Computed values

Task: estimate the r2SCAN+rVV10 result for TiCuBi (No. 51).
Answer: ωp 3.79 eV, rms Fermi velocity ⟨v_F²⟩^(1/2) 4.67 ×10⁵ m/s, λ × ρ0 18.9 ×10⁻¹⁶ Ω m², minimum plasma frequency 1.05 eV, largest intraband plasma frequency 5.91 eV and best-axis ρλ 8.90 ×10⁻¹⁶ Ω m²

Task: estimate the DFT (r2SCAN) result for BaCa5 (Cm).
Answer: ωp 1.18 eV, rms Fermi velocity ⟨v_F²⟩^(1/2) 2.34 ×10⁵ m/s, λ × ρ0 91.2 ×10⁻¹⁶ Ω m², minimum plasma frequency 1.12 eV, largest intraband plasma frequency 1.22 eV and best-axis ρλ 86.1 ×10⁻¹⁶ Ω m²